GGA-PBEsol gives a nanosheet of cadmium lead bromide CdPb2Br6 (remark: doubtful: the cell and its end members may not have kept one structure) a mixing enthalpy ΔH_mix with respect to PbBr2 and CdBr2 in the same 2D structure of 5.775 meV per atom.
PET-OMAD-S (machine-learned potential) gives a sheet of Cd2PbBr6 (remark: doubtful: the cell and its end members may not have kept one structure) a mixing enthalpy ΔH_mix with respect to PbBr2 and CdBr2 in the same 2D structure of 8.302 meV per atom.